DFT results

At the r2SCAN level, magnesium fluosilicate [#148] shows a volume of 11.2 Å³/atom.
At the PBEsol level, Zn4Al [#65] (remark: without LO-TO splitting) shows a maximum zone-center phonon frequency (no LO-TO splitting) of 302 cm⁻¹.